DFT results

* incoming C atom adsorbed on Rh(211) with 7.5 O per nm² already on the surface, surface cell area 1.07 nm²: RPBE//rev-vdW-DF2 (remark: the same calculation in rev-vdW-DF2 missed its lab check on clean surfaces; the layer rearranges into a higher form than its reference, and a lower one may exist) formation energy with CH4(g) and H2(g) as reference states 1.60 eV, adsorption energy difference from the bare surface (positive if weaker) 0.26 eV
* substitutional fluorine impurity (F_O) in amorphous InGaZnO4 prepared by melt quenching at 3 K/ps, replacing O that had bonds to Ga (1.85 Å), Zn (1.97 and 2.14 Å) and In (2.21 Å), n-type limit (E_F at CBM), ½F2 and ½O2 reservoirs: DFT (r2SCAN) (remark: a learned potential made the glass; not checked against measurements; one site in one model; includes a lasting rearrangement of the glass) E^f (q = -1) 1.36 eV
* substitutional nitrogen impurity (N_O) in an amorphous oxide of In and Zn in the atomic ratio 1:2, O site with In nearest neighbors at 2.11, 2.13, 2.26 and 2.32 Å before doping, E_C − E_F = 0, energies referred to ½N2 and ½O2: HSE06 (relaxed in HSE06) (remark: a learned potential made the glass; not checked against measurements, and a related check on crystals missed; one site in one model) E^f (q = 0) 4.95 eV, E^f (q = -1) 3.73 eV
* atomic H adsorbed on Mo(110) precovered with 1.7 (CH3)3CN per nm², 1.75 nm² cell: rev-vdW-DF2 (remark: this method missed its lab check on clean surfaces) E_form (ref. H2(g)) -0.76 eV